| formula | symmetry | system | method | remark | surface formation energy [J/m^2] | measured |
|---|---|---|---|---|---|---|
| Li2CrF6 | P42/mnm | (100) surface, 9.1 Å film | DFT-PBEsol | - | 0.89 | - |
| RbLaO2 | R-3m | (11-20) surface, 3.8 Å film | SevenNet-0 (machine-learned potential) | - | 0.50 | - |
| rhombohedral Al2Cu3Ni3 | R-3m | (11-20) face, film thickness 10.2 Å | r2SCAN+rVV10 | doubtful: it includes the strain energy of another functional's geometry | 2.13 | - |
| rutile TiO2 | P4_2/mnm | (001) face, film thickness 7.4 Å | PET-OMAD-S (machine-learned potential) | - | 1.74 | TiO2 (rutile, P42/mnm): mean surface energy 2.2 J/m² (calorimetry) |
| rhombohedral YNaF4 | R-3m | (11-20) face, film thickness 7.7 Å | PET-MAD-S 1.6+D3(BJ) (machine-learned potential) | - | 0.74 | - |
| VCoCu | I4mm | (100) surface, 4.5 Å film | DFT-PBE | - | 2.48 | - |
| monoclinic SnGe | C2/m | (100) face, film thickness 16.1 Å | DFT-PBEsol | - | 0.54 | - |
| rhombohedral GdLiSe2 | R-3m | (11-20) face, film thickness 6.1 Å | PET-OMat-S+D3(BJ) (machine-learned potential) | - | 1.08 | - |
| tetragonal CuNiCo | I4mm | (100) face, film thickness 4.9 Å | DFT-PBEsol | - | 2.53 | - |
| tetragonal HfTi2CN2 | I4/mmm | (110) face, film thickness 8.9 Å | DFT-PBE | - | 1.18 | - |
| vacancy-ordered double perovskite PbCs2Cl6 | Fm-3m | (110) face, film thickness 11.5 Å | DFT-PBE | - | 0.07 | - |
| cubic ZrN | - | (110) face, film thickness 6.5 Å | PET-OMat-S (machine-learned potential) | - | 2.31 | - |
| tetragonal MoTiN | I4_1md | (110) face, film thickness 7.4 Å | PET-OMat-S (machine-learned potential) | - | 2.43 | - |
| orthorhombic Al4TaTi | Amm2 | (010) face, film thickness 7.8 Å | DFT-PBEsol | - | 1.96 | - |
| β-Zn2BaAs2 | I4/mmm | (101) face, film thickness 3.9 Å | AM05 | - | 0.70 | - |
| cubic MoC | F-43m | (110) face, film thickness 14.8 Å | PET-MAD-S 1.6 (machine-learned potential) | - | 1.56 | - |